compound; case; functional; remark; result
interface model 3 of SiO2 on Si(001); Si dangling bond (backed by three Si, a centre of the Pb family) near the interface, 0.9 Å into the Si from interface 1, total charge 0, reaction: Si• + H2 → Si-H + H; RPBE + transition-state theory with a kT/h prefactor; "one path at one site in one model; the released atom ends up bonded, not free; the same calculation in HSE06 missed its lab check"; "log10(k_forward [s⁻¹]), ZPE included, at 125 °C -1.5; log10(k_forward [s⁻¹]), ZPE included, at 400 °C 4.6; log10 of the reverse-reaction rate per second with zero-point vibrational energy correction, 125 °C 5.1; log10 of the reverse-reaction rate per second with zero-point vibrational energy correction, 400 °C 8.5"
C dangling bond (three Si back bonds) near the interface of SiO2 with the polar faces of 4H-SiC; 0.8 Å into the 4H-SiC from interface 2, the C face, (000-1), of 4H-SiC against SiO2, total charge 0, reaction: C• + NH3 → C-NH2 + H; LC-ωPBE + transition-state theory with a kT/h prefactor; "one path at one site in one model; not checked against measurements"; "log10(k_forward [s⁻¹]), ZPE included, at 125 °C -29.4; log10(k_forward [s⁻¹]), ZPE included, at 400 °C -11.9; log10 of the reverse-reaction rate per second with zero-point vibrational energy correction, 125 °C -5.1; log10 of the reverse-reaction rate per second with zero-point vibrational energy correction, 400 °C 2.5"
oxygen vacancy near the a-SiO2/a-InGaZnO4 interface; 2.2 Å into the amorphous InGaZnO4 from interface 1, total charge +1, reaction: H in the O vacancy → the vacancy + H on a nearby anion; HSE06 + transition-state theory with a kT/h prefactor; "one path at one site in one model; an end point may not be fully relaxed; may include a change elsewhere in the stack; not checked against measurements"; "log10(k_forward [s⁻¹]), ZPE included, at 125 °C -5.2; log10(k_forward [s⁻¹]), ZPE included, at 400 °C 2.4"
O vacancy near the interface of La-doped HfO2/SiO2 on Si(001); 0.3 Å into the amorphous SiO2 from interface 3, the second interface of SiO2 with HfO2, total charge +1, reaction: H in the O vacancy → the vacancy + H on a nearby anion; HSE06 + transition-state theory with a kT/h prefactor; "one path at one site in one model; not checked against measurements"; "log10(k_forward [s⁻¹]), ZPE included, at 125 °C -15.9; log10(k_forward [s⁻¹]), ZPE included, at 400 °C -3.9; log10 of the reverse-reaction rate per second with zero-point vibrational energy correction, 125 °C 10.6; log10 of the reverse-reaction rate per second with zero-point vibrational energy correction, 400 °C 11.8"